According to r²SCAN, RbOsTeO6 in P312 has a main component Vzz of the EFG tensor at Os of 8.73 ×10²¹ V/m² and an osmium electric field gradient (EFG) asymmetry parameter of 0.13.
According to HSE06 with spin–orbit coupling, holes in WSe2 in P63mc has a max. power factor/τ (T = 300 K) of 11 ×10¹⁰ W/(m K² s), a max. power factor/τ (T = 600 K) of 25 ×10¹⁰ W/(m K² s) and a max. power factor/τ (T = 900 K) of 38 ×10¹⁰ W/(m K² s).
According to r²SCAN, the 197Au Mössbauer spectrum of Pd4AuAl in C2/m has a gold quadrupole splitting Δ of -0.71 mm/s, a main component Vzz of the EFG tensor at Au of -6.18 ×10²¹ V/m² and a gold electric field gradient (EFG) asymmetry parameter of 0.74.
According to r2SCAN with HSE06 band edges, niobium incorporated on the molybdenum sublattice (Nb_Mo) in cubic Ba2MgMoO6 (barium magnesium molybdenum oxide) in Fm-3m (in the growth that favours it most) has a defect formation energy at the valence band maximum (q = 0) of 1.05 eV and a defect formation energy at the valence band maximum (q = -1) of 1.95 eV.